triclinic GaLaBa₂Se₅ (P1̄) / r2SCAN+rVV10 / principal EFG component V_zz at the La site 3.43 ×10²¹ V/m² / electric field gradient asymmetry η at the lanthanum nucleus 0.30 / magnitude of e²qQ/h at the La site 17.1 MHz / max. NQR freq. (La) 3.63 MHz / principal EFG component V_zz at the Ga site -4.09 ×10²¹ V/m² / electric field gradient asymmetry η at the gallium nucleus 0.91
orthorhombic Ti₂ZrS (Pnma) / r2SCAN / principal EFG component V_zz at the Zr site 5.67 ×10²¹ V/m² / electric field gradient asymmetry η at the zirconium nucleus 0.54 / magnitude of e²qQ/h at the Zr site 24.1 MHz / max. NQR freq. (Zr) 6.89 MHz / principal EFG component V_zz at the Ti site -3.20 ×10²¹ V/m² / electric field gradient asymmetry η at the titanium nucleus 0.35
orthorhombic La₂PN₄ (Pnma) / r2SCAN / principal EFG component V_zz at the P site 0.72 ×10²¹ V/m² / electric field gradient asymmetry η at the phosphorus nucleus 0.40
rhombohedral PtNi₂CoSc₄ (R3̄m) / r2SCAN / principal EFG component V_zz at the Co site 0.83 ×10²¹ V/m² / electric field gradient asymmetry η at the cobalt nucleus 0.00 / magnitude of e²qQ/h at the Co site 8.43 MHz / max. NQR freq. (Co) 1.81 MHz / principal EFG component V_zz at the Ni site -0.02 ×10²¹ V/m²